* an O vacancy with added Se near the interface of amorphous SiO2 on amorphous InGaZnO4, 1.3 Å into the amorphous InGaZnO4 from interface 1: HSE06 (remark: one site in one model; a lower structure may be missing; includes a wider rearrangement of the stack; not checked against measurements) E_bind of Se (isolated-atom reference, positive = stable against loss of the atom), same charge +2 with and without the atom 1.49 eV, detachment energy of selenium as a free atom when the Fermi level lies at the conduction band edge of amorphous InGaZnO4 2.65 eV
* an O vacancy with added Se near the interface of amorphous Al2O3 on amorphous InGaZnO4, 0.2 Å into the amorphous InGaZnO4 from interface 1: HSE06 (remark: one site in one model; not checked against measurements) E_bind of Se (isolated-atom reference, positive = stable against loss of the atom), same charge 0 with and without the atom 2.09 eV